Calculated properties

r2SCAN predicts that LaInSe2 (space group Pmn21) has a CBM effective mass of 2.24 m0.